We ran TASK on BaSrSnS4 [I4mm] and found that its hole mass (harmonic mean over directions) is 1.008 m_e.
When GaS [R-3m] (at 1 GPa) is calculated with rev-vdW-DF2, the hole mass (harmonic mean over directions) is 0.344 m_e.
We ran r²SCAN+rVV10 on AlBNP [C2/m] (under 5 GPa) and found that its hole mass (harmonic mean over directions) is 0.619 m_e.
When C11H12FIN4O3 [P1] is calculated with r²SCAN+D3(BJ), the hole mass (harmonic mean over directions) is 2.422 m_e.
We ran HSE06 on Ag2MgZrSeS3 [Pm] (remark: doubtful) and found that its hole mass (harmonic mean over directions) is 0.516 m_e.
We ran PBEsol on half-Heusler TiPtGe [F-43m] (+3.6% shear strain between [001] and [110]) and found that its hole mass (harmonic mean over directions) is 0.643 m_e, its energy relative to the unstrained cell is 5.974 meV/atom and its shear stress is 3.063 GPa.
We ran r2SCAN on CsHS (cesium bisulfide) [P21/m] (remark: doubtful) and found that its hole mass (harmonic mean over directions) is 1.315 m_e.
We ran r²SCAN+D3(BJ) on beta-krypton(II) fluoride [P42/mnm] (under 8 GPa) and found that its hole mass (harmonic mean over directions) is 1.462 m_e.
When CaF2 (calcium difluoride) [Fm-3m] (+1.5% (110) biaxial strain) is calculated with GLLB-SC, the hole mass (harmonic mean over directions) is 1.038 m_e.
When Li4Sr4Bi3Sb [I4mm] (uniaxially strained by +1.5% along [100], zero transverse strain) is calculated with GLLB-SC, the hole mass (harmonic mean over directions) is 0.246 m_e.
When NaCuBi2O2Se2 [P-4m2] is calculated with HSE06 (remark: doubtful), the hole mass (harmonic mean over directions) is 0.675 m_e.
When CdSe (cadmium(II) selenide) [R3m] is calculated with mBJ, the hole mass (harmonic mean over directions) is 0.410 m_e. Measurements on CdSe (P63mc) find a hole mass of 0.6 m_e.
When Ga4CO4 [Cmc21] is calculated with r2SCAN (remark: doubtful), the hole mass (harmonic mean over directions) is 0.844 m_e.
We ran r2SCAN on NiAs-type baria (under biaxial strain of -3% in the (10-10) plane, other dimensions fixed) (remark: doubtful: two programs disagree under PBEsol) and found that its hole mass (harmonic mean over directions) is 0.919 m_e.
We ran rSCAN on CdGeO3 (cadmium metagermanate) [R-3c] (under 10 GPa) and found that its hole mass (harmonic mean over directions) is 1.913 m_e.
We ran PBEsol on HfSnGe2O8 [C2/m] and found that its hole mass (harmonic mean over directions) is 1.491 m_e, its shear modulus (Hill average) is 109.8 GPa, its Young's modulus (Hill average) is 282.4 GPa, its Poisson's ratio (Hill average) is 0.286 and its longitudinal speed of sound in a polycrystal is 7.103 km/s.
When C6H3F3 [C2/c] (under 1.5 GPa) is calculated with r²SCAN+D3(BJ) (remark: doubtful), the hole mass (harmonic mean over directions) is 3.699 m_e.
When YLuH2O2S2 [Pm] (-1.2% (001) biaxial strain) is calculated with PBEsol, the hole mass (harmonic mean over directions) is 0.899 m_e, the median energy of the optical transitions is 6.496 eV, the energy relative to the unstrained cell is 2.080 meV/atom and the mean in-plane stress, positive in tension is -1.709 GPa.
We ran r2SCAN on BaBiCuTe2Se [Cmc21] and found that its hole mass (harmonic mean over directions) is 0.684 m_e.
We ran TASK on Ge2H2Cl4 [P21/c] (remark: doubtful) and found that its hole mass (harmonic mean over directions) is 8.054 m_e.
When B6Sb [R-3m] is calculated with r2SCAN, the hole mass (harmonic mean over directions) is 0.496 m_e.
When CH4N2Se [P21212] (at 3 GPa) is calculated with LDA, the hole mass (harmonic mean over directions) is 0.913 m_e.
We ran revTPSS on Na2ZnSnSe4 [I-42m] (under 4 GPa) and found that its hole mass (harmonic mean over directions) is 0.540 m_e.
When CaGe2S3 [I4/mmm] (at the lattice parameters of CaSn2S3) is calculated with GLLB-SC, the hole mass (harmonic mean over directions) is 0.238 m_e.